r2SCAN meta-GGA predicts that La2Rh5Ga4 (Fmmm) has an ε2^inter(3 eV) of 10 and an ε2^inter(5 eV) of 7.0.
r2SCAN meta-GGA predicts that AgPt2Te3 (P-3m1, No. 164) has an ε2^inter(3 eV) of 15 and an ε2^inter(5 eV) of 8.6.
r2SCAN meta-GGA predicts that Nb4AuGaC2 (P-6m2, No. 187) has an ε2^inter(3 eV) of 15 and an ε2^inter(5 eV) of 11.
r2SCAN meta-GGA predicts that Zr2InAl2 (P4/mbm, No. 127) has an ε2^inter(3 eV) of 15 and an ε2^inter(5 eV) of 12.
r2SCAN meta-GGA predicts that Ca8Cu3In4N5 (Immm, No. 71) has an ε2^inter(0.5 eV) of 1.6, an ε2^inter(0.75 eV) of 2.1, an ε2^inter(1 eV) of 2.6, an ε2^inter(1.25 eV) of 9.7, an ε2^inter(1.5 eV) of 15 and an ε2^inter(2 eV) of 14.
r2SCAN meta-GGA gives Hf3Zr2In3 (Pmmm, No. 47) an ε2^inter(3 eV) of 14 and an ε2^inter(5 eV) of 10.
r2SCAN meta-GGA predicts that BaMg2PtGa (P4/mmm) has an ε2^inter(0.5 eV) of 15, an ε2^inter(0.75 eV) of 11, an ε2^inter(1 eV) of 13, an ε2^inter(1.25 eV) of 16, an ε2^inter(1.5 eV) of 15 and an ε2^inter(2 eV) of 17.
r2SCAN meta-GGA gives La3NiC4 (C2/m, No. 12) an ε2^inter(0.5 eV) of 35, an ε2^inter(0.75 eV) of 40, an ε2^inter(1 eV) of 36, an ε2^inter(1.25 eV) of 26, an ε2^inter(1.5 eV) of 18 and an ε2^inter(2 eV) of 9.2.
r2SCAN meta-GGA predicts that YScPt (P-62m) has an ε2^inter(3 eV) of 8.6 and an ε2^inter(5 eV) of 11.
r2SCAN meta-GGA predicts that Ba2AgAl (P21/m, No. 11) has an ε2^inter(0.5 eV) of 50, an ε2^inter(0.75 eV) of 36, an ε2^inter(1 eV) of 22, an ε2^inter(1.25 eV) of 20, an ε2^inter(1.5 eV) of 18 and an ε2^inter(2 eV) of 14.
r2SCAN meta-GGA predicts that Pd12CuZn3 (P4/mmm, No. 123) has an ε2^inter(0.5 eV) of 115, an ε2^inter(0.75 eV) of 53, an ε2^inter(1 eV) of 27, an ε2^inter(1.25 eV) of 21, an ε2^inter(1.5 eV) of 20 and an ε2^inter(2 eV) of 16.
r2SCAN meta-GGA gives Sr2PtAu (Amm2) an ε2^inter(0.5 eV) of 3.5, an ε2^inter(0.75 eV) of 6.4, an ε2^inter(1 eV) of 9.2, an ε2^inter(1.25 eV) of 5.0, an ε2^inter(1.5 eV) of 9.3 and an ε2^inter(2 eV) of 12.